Si(110):H (1 H per top Si), etch step (*Si)(*SiH)2Si• + Cl2(g) → (*Si)(*SiH)2SiCl + Cl(g) (the dangling bond taking Cl from Cl2), cell area 1.25 nm² / RPBE//r2SCAN+rVV10 (remark: not checked against measurements; without the halogen atom's spin-orbit coupling) / energy of adsorption before reaction (negative = favourable): 0.14 eV
gaseous RhCp(CO)(PF3), name: carbonyl(cyclopentadienyl)(trifluorophosphine)rhodium / binary-encounter-Bethe (BEB) theory on G0W0 levels//ωB97X-D3(BJ) (remark: not checked against measurements) / ⟨σ<sub>ion</sub> v⟩ for Maxwellian electrons at kT_e = 2 eV: 1e-15 m³/s / ⟨σ<sub>ion</sub> v⟩ for Maxwellian electrons at kT_e = 3 eV: 6.4e-15 m³/s / ⟨σ<sub>ion</sub> v⟩ for Maxwellian electrons at kT_e = 5 eV: 3.6e-14 m³/s / ⟨σ<sub>ion</sub> v⟩ for Maxwellian electrons at kT_e = 10 eV: 1.8e-13 m³/s
zincblende Ge<sub>0.5</sub>Si<sub>0.5</sub> (F-43m), cobalt replacing silicon (CoSi), ordered host, 1×10²⁰ defects per cm³ in charge state 0, spin 2S = 1 / HSE06 (partly with r2SCAN force constants) + T-matrix and Boltzmann transport (remark: the same calculation in r2SCAN missed its lab check; leaves out scattering by the defect's spin or reorientation; rough, as its electronic state depends on the k-points; the real, disordered material conducts heat much less well) / κ<sub>L</sub> (300 K, boundary MFP 20 nm): 7.05 W m⁻¹ K⁻¹ / κ<sub>L</sub> (300 K, boundary MFP 100 nm): 12.7 W m⁻¹ K⁻¹ / κ<sub>L</sub> (300 K, boundary MFP 1000 nm): 18.9 W m⁻¹ K⁻¹
aqueous cleavage of the Si-H bond of SiH2(CH3)-H (a cluster model of hydrogen-rich SiC or SiCO) by water, direct mechanism in pure water, no adduct, 3 extra explicit H2O / r2SCAN-D4/SMD//B3LYP-D4 (remark: this method missed its lab check; the change with temperature is unreliable) / log10 of the Eyring rate constant per bond (s⁻¹) in pure water at 80 °C: -5.9 / log10 of the Eyring rate constant per bond (s⁻¹) in pure water at 160 °C: -3.9
gaseous HfCp2H2, name: bis(cyclopentadienyl)dihydridohafnium / G0W0@ωB97X-D3(BJ)//ωB97X-D3(BJ) (remark: not checked against measurements) / binding energy of occupied level 13 counted down from the HOMO, degenerate levels counted once: 22.7 eV / binding energy of occupied level 14 counted down from the HOMO, degenerate levels counted once: 27.2 eV / binding energy of occupied level 15 counted down from the HOMO, degenerate levels counted once: 39.3 eV
a shorted capacitor of polar (Pca21) Hf0.5Zr0.5O2 (001) between Mo(110) electrodes, 8 cation planes thick, ordered alloy, bcc Mo strained to fit the film, abrupt single-domain model, polarization counted from cubic fluorite, with Ru in place of the metal of the electrode's first plane at its top interface, polarized away from the top interface, at the interface that the polarization points away from / r2SCAN+rVV10 (remark: not checked against measurements) / area-normalised count of contacts from film oxygen to electrode ruthenium: 13.9 per nm² / d<sub>min</sub>(O_film–Ru_electrode): 1.97 Å / average O(film)–Ru(electrode) bond length: 2.09 Å / area-normalised count of contacts from film zirconium to electrode ruthenium: 10.1 per nm² / d<sub>min</sub>(Zr_film–Ru_electrode): 2.88 Å / average Zr(film)–Ru(electrode) bond length: 3.26 Å
amorphous Ga-Zn oxide (Ga:Zn = 1:5), O atom (bonded to 1 Ga and 3 Zn; 3.87 Å from the defect) at an O vacancy with one H 2.6 Å away (charge -1; as H on metal; the missing O was bonded to 1 Ga and 2 Zn; the metals nearest to the vacant site are Zn at 1.4 Å, Zn at 1.5 Å, Zn at 1.8 Å, Ga at 2.5 Å and Zn at 2.9 Å) / LAK on r2SCAN geometries (remark: such values missed their lab check; a learned potential made the glass; it may ionize in a larger cell; metals trap two of the electrons, and in HSE06 such forms are almost never as stable as charge +1) / electric quadrupole coupling constant C_Q of the O-17 nucleus: 2.92 MHz
layer of atomic H on the Si-terminated MnP-type RhSi(011) surface, axes b < a < c, 10.1 H atoms/nm² / BEEF-vdW on rescaled rev-vdW-DF2 geometries (remark: the same calculation in rev-vdW-DF2 missed its lab check on pure metals) / mean adsorption energy per H atom relative to gaseous ½ H<sub>2</sub>, negative if exothermic: -0.20 eV
non-crystalline In-Zn oxide of metal composition In:Zn = 1:1, In atom (bonded to 6 O; 3.35 Å from the defect) at interstitial H (charge -1; as a hydroxyl; nearest metals Zn at 2.4 Å, Zn at 2.5 Å, Zn at 2.6 Å, Zn at 2.8 Å and In at 3.3 Å) / HSE06 on r2SCAN geometries (remark: such values missed their lab check, which had only other elements; a learned potential made the glass; it may ionize in a larger cell; metals trap two of the electrons, and in HSE06 such forms are almost never as stable as charge +1) / ¹¹⁵In NQCC (C_Q): -187 MHz
free-standing (101) slab of tetragonal (P42/nmc) ZrO<sub>2</sub> with 6 cation layers, indexed on a 3.6 × 3.6 × 5.2 Å cell, with 2 H2O taken up on each face, doped with 1 Al for Zr and 1 interstitial H per 45 Å² cell, dopants in the middle layers / one-shot HSE06 on r2SCAN+rVV10 orbitals and geometries (remark: not checked against measurements; the doped film is only metastable; sensitive to the arrangement of H; the k-mesh can miss a band edge) / E<sub>vac</sub> − E<sub>VBM</sub> at the surface with the higher E<sub>vac</sub>: 7.56 eV / E<sub>vac</sub> − E<sub>VBM</sub> at the surface with the lower E<sub>vac</sub>: 7.44 eV / electron affinity χ on the side with the higher vacuum level: 1.89 eV / electron affinity (E<sub>vac</sub> − E<sub>C</sub>), lower-E<sub>vac</sub> surface: 1.78 eV / calculated band gap E<sub>g</sub> (counting any surface states): 5.67 eV
polar orthorhombic (Pca21) HfO2 with Y on 6.25% of the cation sites and compensating vacancies on 1.56% of the O sites, clamped to the polar phase's (001) plane at +2% biaxial strain, in its own lowest orientation, one quasi-random Hf30Y2O63 cell / r2SCAN+rVV10 / mean q<sub>B</sub>(Y): 2.24 e / mean q<sub>B</sub>(Hf): 2.73 e / mean q<sub>B</sub>(O): -1.37 e
Al substituting for Co at the coincidence interface of Si-terminated CoSi2(111) with bcc Ta(110), substitution at the most open Co site, coverage one solute per 1.22 nm², 5:8 surface-cell coincidence, twist 24.7°, Ta strained 0.5%/-1.5% / DFT-r2SCAN (remark: not checked against measurements; an idealized interface, with no sites tried inside the Ta) / solute segregation energy, referenced to a substitutional site in bulk CoSi<sub>2</sub> (negative values favour segregation): -0.74 eV